First-principles data

According to PET-OMat-S (machine-learned potential), Pt10SnPb intermetallic (Pmmm, orthorhombic) (1/1 SL) has a shear modulus (Hill average) of 26.81 GPa, a Young's modulus (Hill average) of 76.90 GPa, a Poisson's ratio (Hill average) of 0.434, a longitudinal speed of sound in a polycrystal of 3.491 km/s, a transverse speed of sound in a polycrystal of 1.189 km/s and an elastic Debye temperature of 157.8 K.
Experimentally, BaO (rock salt, Fm-3m) has a shear modulus of 36.7 GPa (280 K, adiabatic, Hill average of single-crystal constants, ultrasonic pulse). According to LDA, NiAs-type BaO (P63/mmc) has a shear modulus (Hill average) of 32.19 GPa, a Young's modulus (Hill average) of 85.68 GPa, an elastic constant C11 of 123.5 GPa, an elastic constant C12 of 74.50 GPa, an elastic constant C13 of 46.17 GPa and an elastic constant C33 of 181.1 GPa.
At the PET-OMat-S (machine-learned potential) level, Cr3Sn (P63/mmc) shows a shear modulus (Hill average) of 58.79 GPa, a Young's modulus (Hill average) of 155.8 GPa, an elastic constant C11 of 218.5 GPa, an elastic constant C12 of 125.2 GPa, an elastic constant C13 of 93.02 GPa and an elastic constant C33 of 274.8 GPa.
According to PET-OMAD-S (machine-learned potential), CuAl2Ru2 intermetallic (P4/m, tetragonal) (1/1 SL) has a shear modulus (Hill average) of 91.81 GPa, a Young's modulus (Hill average) of 236.2 GPa, a Poisson's ratio (Hill average) of 0.286, a longitudinal speed of sound in a polycrystal of 6.129 km/s, a transverse speed of sound in a polycrystal of 3.353 km/s and an elastic Debye temperature of 473.4 K.